Mo(110) with half a monolayer of O adsorbed at three-fold hollows in a (2×1) pattern, surface Mo atom (bonded to O and 10 Mo, and to O of the adsorbate; 1.1 Å below the adsorbate-free surface's top heavy atom) beside intact adsorbed tBuCOOH, areal coverage of 0.89 per square nanometer; r²SCAN ΔSCF on r²SCAN+rVV10 geometries (remark: its lab check passed, but had no case like this); Mo 3d5/2 BE (vs. EF, one-point calibration to experiment): 228.20 eV; EB(Mo 3d5/2) − EB(substrate Mo 3d5/2): 0.30 eV; initial-state contribution to the Mo 3d5/2 core-level shift relative to the substrate peak: 0.44 eV; ΔBE_final(Mo 3d5/2) vs. substrate peak: -0.14 eV
AlSb [F-43m], Ti on Al's site; DD-RSH-CAM (remark: this method missed its lab check); most positive stable charge state: 0.00 e; lowest stable charge state: -1 e
the reaction RuH* + H* → Ru* + H2* on Ru(0001); harmonic transition-state theory on rev-vdW-DF2 (remark: this method missed its lab check on barriers); log10 of the forward rate constant in site⁻¹ s⁻¹ at 200 °C and unit coverages: 7.9; log10 of the forward rate constant in site⁻¹ s⁻¹ at 300 °C and unit coverages: 9.1; log10 of the forward rate constant in site⁻¹ s⁻¹ at 400 °C and unit coverages: 9.9; log10 of the reverse reaction rate per site in s⁻¹ at unit coverages and 300 °C: 12.7
amorphous TiO2 with 4.1 OH per nm², reaction O-H* + Ru(EtCp)2 → O-Ru(EtCp)* + EtCpH (Ru(EtCp)2 = bis(ethylcyclopentadienyl)ruthenium), 1.46 nm² cell; optB88-vdW//r²SCAN+rVV10 (remark: r2SCAN+rVV10 missed its lab check on barriers; one patch of a glass that a learned potential made); ΔE‡ (from the adsorbed state): 1.47 eV; ΔETS (vs. separated reactants): 0.03 eV
RhAl [Pm-3m], randomly placed Ru atoms on Rh sites, 6.1 per 100 lattice sites, or 12% of the Rh sites; GGA-PBEsol; typical nearest-neighbour Ru–Ru separation: 3.40 Å; typical nearest-neighbor distance from Ru to Rh: 2.98 Å; typical nearest-neighbor distance from Ru to Al: 2.54 Å; typical nearest-neighbour Rh–Rh separation: 2.96 Å; typical nearest-neighbor distance from Rh to Al: 2.56 Å; typical nearest-neighbour Al–Al separation: 2.95 Å
Ta54Si36C10 with an amorphous structure, generated by melt quenching; GGA-PBEsol (remark: a learned potential made the glass); D(EF): 0.46 states/(eV atom)
ZnInGaO4 [R3m], Ca on Zn's site, ordered model, neutral, 1e20 defects/cm³; r²SCAN + T-matrix and Boltzmann transport (remark: this method missed its lab check; the real, disordered material conducts heat much less well); mean phonon scattering rate at 0.5 THz due solely to defect-induced IFC changes: 0.028 ns⁻¹; mean phonon scattering rate at 1 THz due solely to defect-induced IFC changes: 0.40 ns⁻¹; mean phonon scattering rate at 1.5 THz due solely to defect-induced IFC changes: 3.2 ns⁻¹; mean phonon scattering rate at 2 THz due solely to defect-induced IFC changes: 10 ns⁻¹; mean phonon scattering rate at 3 THz due solely to defect-induced IFC changes: 47 ns⁻¹; mean phonon scattering rate at 4 THz due solely to defect-induced IFC changes: 17 ns⁻¹
(La, Ta)-codoped t-ZrO2 (P42/nmc) with dopants on 6.25% and 6.25% of cation sites, respectively, Zr28La2Ta2O64 SQS supercell, one configuration, matched to the polar phase's (001) plane at +2% biaxial strain, own lowest-energy orientation; r²SCAN+rVV10 (remark: this method missed its lab check; the tetragonal cell is distorted, and is tetragonal only on average); mean static k value at fixed strain: 52.8; out-of-plane static dielectric constant (constant strain, c axis in plane): 57.2; lowest principal clamped static permittivity ε^S: 20.2; intermediate principal static dielectric constant (strain-clamped): 56.0; maximum principal static dielectric constant, strain-clamped: 82.3
AlCl3 adsorbed on the Rh(211) surface; rev-vdW-DF2 (remark: this method missed its lab check; some starts fell apart, so it may be short-lived); adsorption energy ΔE_ads (exothermic negative): -3.04 eV; ΔEf (vs. Al(s), HCl(g), H2(g)): -6.04 eV
vacuum-separated Hf0.5Zr0.5O2 (011) slab containing 3 cation planes and constructed from the nonpolar orthorhombic structure (space group Pbcn), indices in the a, b, c = 4.9, 5.7, 5.2 Å setting, Hf/Zr alternating plane by plane, adsorbate-free; r²SCAN+rVV10 (remark: not checked against measurements; it may have no barrier to the lower form; only metastable); surface energy σ (mean of both faces): 2.08 J m-2; ΔE_tot w.r.t. the bulk P21/c phase: 1784.8 meV per cation; relative energy (vs. this slab's lowest-energy structure found): 295 meV per cation; absolute value of the vacuum-level discontinuity across the film: 0.44 eV
zinc blende GeSi, Ag incorporated on the Si sublattice (AgSi); HSE (remark: a charge may not be stable); lowest stable charge state: -2 e
amorphous In-Ga-Zn-O (In:Ga:Zn = 10:1:1), In atom (with a share of the trapped electrons; neighbours O at 2.16, 2.19, 2.22, 2.25 and 2.43 Å; nearest metal In at 3.01 Å; 2.09 Å from the defect) at an O vacancy (charge 0; the missing O was bonded to 3 In; nearest metals In at 1.4 Å, In at 2.1 Å, In at 2.2 Å, In at 3.2 Å and In at 3.6 Å); r²SCAN (remark: such values missed their lab check, which had only other elements; a learned potential made the glass); ¹¹⁵In nuclear quadrupole coupling constant (C_Q): 145 MHz; η (EFG): 0.84
bare W(110), HfI4 adsorbed on a full inhibitor layer of butylphosphonic acid (bound by BuPO3H2 → PC4H10O3* + ½ H2; 5.4 per nm²), 1.48 nm² cell; transition-state theory on optB88-vdW//r²SCAN+rVV10 (remark: not checked against measurements; with estimated vibrations); Arrhenius E_des for intact molecular desorption at 250 °C: 0.67 eV; base-10 logarithm of the rate constant for desorption of the intact molecule in s⁻¹ at 150 °C: 9.8; base-10 logarithm of the rate constant for desorption of the intact molecule in s⁻¹ at 250 °C: 11.3; base-10 logarithm of the rate constant for desorption of the intact molecule in s⁻¹ at 350 °C: 12.3
aqueous-phase Si–Cl scission of SiCl3-Cl by HF, 3 additional explicit H₂O, etchant at 1 mol L⁻¹, associative reaction path; PBE0-D3(BJ)/SMD//B3LYP-D4 (remark: this method missed its lab check); complexation free energy at 25 °C (reactant complex minus separated reactants): 34.9 kJ/mol; G(TS1) − ΣG(isolated reactants) at 25 °C (Si–F bond formation and 2 H transfers): 61.9 kJ/mol; free energy of the adduct intermediate relative to the isolated reactants at 25 °C: 4.3 kJ/mol; Gibbs free energy change ΔG on going from the separated reactants to the second TS (Si–Cl scission) at 25 °C: 15.0 kJ/mol; Gibbs free energy of the product complex relative to the separated reactants at 25 °C: -5.9 kJ/mol
an isolated pair of neutral Si and In atoms, lowest electronic state found, spin-unrestricted; scalar-relativistic r²SCAN; expectation value of the total spin-squared operator S² at r = 0.6 Å: 0.75; expectation value of the total spin-squared operator S² at r = 0.7 Å: 0.76; expectation value of the total spin-squared operator S² at r = 0.8 Å: 0.76; expectation value of the total spin-squared operator S² at r = 0.9 Å: 0.76; expectation value of the total spin-squared operator S² at r = 1 Å: 0.76; expectation value of the total spin-squared operator S² at r = 1.1 Å: 0.76
gas-phase reaction ScI2 → ScI + I; a collision-limit estimate on ωB97M(2)//PBE0-D3(BJ) (remark: not checked against measurements; a ground state's spin is unsure); maximum possible log10 k∞ at 200 °C, k∞ in s⁻¹: -25.4; maximum possible log10 k∞ at 300 °C, k∞ in s⁻¹: -18.4; maximum possible log10 k∞ at 400 °C, k∞ in s⁻¹: -13.4
4H-SiC, F incorporated on the C sublattice (FC), 4H polytype, hexagonal (h) C site, neutral, 1 unpaired electron, F relaxed off the site, 1e20 defects/cm³; PBEsol (partly with r²SCAN force constants) + T-matrix and Boltzmann transport (remark: the same calculation in r2SCAN missed its lab check; leaves out scattering by the defect's spin or reorientation; from a small supercell, whose images affect the defect strongly; rough, as an atom is too loosely held to be harmonic); mean phonon scattering rate at 2 THz due solely to defect-induced IFC changes: 2.2 ns⁻¹; mean phonon scattering rate at 3 THz due solely to defect-induced IFC changes: 25 ns⁻¹; mean phonon scattering rate at 4 THz due solely to defect-induced IFC changes: 340 ns⁻¹; mean phonon scattering rate at 6 THz due solely to defect-induced IFC changes: 200 ns⁻¹; mean phonon scattering rate at 8 THz due solely to defect-induced IFC changes: 120 ns⁻¹; mean phonon scattering rate at 12 THz due solely to defect-induced IFC changes: 110 ns⁻¹
dissociative electron attachment to gas-phase OsF3 yielding F⁻ and OsF2; r²SCAN-D4//ωB97X-D3(BJ) (remark: not checked against measurements); 0 K thermochemical threshold energy: 0.85 eV
the aqueous cleavage of the Si-O bond of Si(CH3)3-OSiH3 (a cluster model of a low-k organosilicate) by OH⁻, 3 further explicit waters, etchant at 1 mol/L, associative path; LC-ωPBE-D3(BJ)/SMD//B3LYP-D4 (remark: this method missed its lab check; the change with temperature is unreliable); log10 of the reaction rate per bond in 1/s from the Eyring equation at 80 °C with 1 M etchant: -0.6
gas-phase reaction [Al(OtBu)3]2 → 2 Al(OtBu)3; ωB97M(2)//PBE0-D3(BJ) (remark: not checked against measurements); 298 K dissociation enthalpy: 271.3 kJ/mol
Si-I, substitutional S impurity (SSi), q = +1, S = 1/2, no scattering by free electrons or holes; PBEsol (partly with r²SCAN force constants) + T-matrix and Boltzmann transport (remark: the same calculation in r2SCAN missed its lab check on dopants that give free carriers; leaves out scattering by the defect's spin or reorientation; rough, as it's largely extrapolated to long waves; from a small supercell, whose images affect the defect strongly); κL at room temperature with 1 × 10²¹ defects/cm³: 27.7 W/m·K
decomposition CH2CH* → CH2C* + H* over MnP-structured RhSi (011), Si termination, axes b < a < c; harmonic transition-state theory on r²SCAN+rVV10//rev-vdW-DF2 (remark: the same calculation in rev-vdW-DF2 missed its lab check on barriers); log10 kf(200 °C) in s⁻¹: -0.3; log10 kf(300 °C) in s⁻¹: 1.9; log10 kf(400 °C) in s⁻¹: 3.5; log10 of the reverse reaction rate per site in s⁻¹ at unit coverages and 300 °C: 6.5
intermetallic Al3Sc [Pm-3m, no. 221]; r²SCAN (remark: not checked against measurements); ballistic conductance per cross-sectional area of the bulk crystal for [1-21] transport at room temperature: 0.562 ×10¹⁵ S/m²
rutile SnO2 [P42/mnm, no. 136], vacancy–Sb complex (VO–SbSn), charge +1, atom: Sn with 5 O at 2.00 to 2.07 Å, 2.2 Å from the defect; r²SCAN ΔSCF (remark: such values missed their lab check, which had only other elements); Sn 3d binding energy shift with respect to the pristine bulk: 0.51 eV; initial-state term of ΔEB(Sn 3d) (defective minus perfect crystal): 0.82 eV; final-state contribution to the Sn 3d core-level shift relative to the perfect crystal: -0.31 eV
O atom transfer from adsorbed WOI3 to the Si-terminated (112) surface of tetragonal WSi2, leaving WI3*; rev-vdW-DF2 (remark: the saddle has no imaginary mode on a rigid slab); transition-state W–O bond length for the bond being broken: 2.62 Å; net Bader charge of the adsorbate at the transition state: -2.11 e; ZPE difference between transition state and initial state: -0.03 eV
1L-SnS (SnS-type), εxx = εyy = +4%, geometry optimized from a polar structure; GGA-PBEsol (remark: not checked against measurements); theoretical band gap Eg: 1.40 eV
hydroxylated monoclinic HfO2(-111), with 2.3 terminal OH and 2.3 bridging OH per nm², band of the antisymmetric W-F stretch of F bonded to W (one mode per cell) at the reacting site after the step O-H* + WF6 → O-WF5* + HF, 1.3 nm² cell; GGA-PBEsol (remark: the product may have lower forms); mean bond length ⟨r⟩ of the stretching bonds: 1.855 Å
substitutional La on the Hf site with a paired O vacancy at the 180° domain boundary on the (110) plane in polar Pca2₁ Hf0.5Zr0.5O2, with the tetragonal pattern reversed and the polar layers in register, cations ordered in planes that alternate along c, charge +1, defect at (0, 0, 0) and (0.25, -0.25, 0.25) of the non-polar parent's cell, 3-fold O site, one defect per 74 Å² of wall, wall moving with oxygen crossing the cation plane; PBEsol on r²SCAN+rVV10 geometries (remark: not checked against measurements; the defect changes its form as the wall passes; a layer can be half reversed, so the wall's places are only nominal; depends on the cell's width; a well on the path isn't counted; uncorrected for its images' field, which can attract the wall); overall energy barrier for the domain wall to pass the defect, easier direction: 1.258 eV; overall energy barrier for the domain wall to pass the defect, harder direction: 1.258 eV
B2 MgAu; r²SCAN+SOC + Boltzmann transport (remark: the same calculation in r2SCAN missed its lab check); ρph(295 K): 7.04 uOhm cm; ρph(373 K): 8.96 uOhm cm; ρph(673 K): 16.3 uOhm cm
gas-phase dissociation Mg(NEtMe)(OH) → Mg(NEtMe) + OH; B2GP-PLYP-D3(BJ)//ωB97X-D3(BJ) (remark: not checked against measurements); BDE at 0 K: 4.67 eV
SiHCl3 adsorbate on a tetragonal MoSi2(112) slab with Si termination and a pre-existing O adlayer of 12.1 atoms nm⁻², slab cell with a surface area of 1.24 nm²; rev-vdW-DF2 (remark: this method missed its lab check on clean surfaces; the surface itself rearranges; the layer has a lower arrangement that the search missed; may include a further rebuilding of the surface; it binds differently on the clean surface); change in E_ads with respect to the pristine surface (positive = less strongly bound): -0.12 eV
N_O in the TaN(001)/m-HfO2(001)/TaN(001) stack, in m-HfO2, 8.9 Å from the outermost atomic plane of the electrode at interface 1, coordinated by 3 Hf, 7.5×10¹³ cm⁻²; r²SCAN (remark: one site in one model); charge state of the defect when the electrode sets the Fermi level: -1 e; number of electrons transferred from the defect to the electrode (Bader): -0.33; net Bader charge of the N atom: -1.68 e; shortest bond distance from the N atom, to a neighboring Hf: 1.99 Å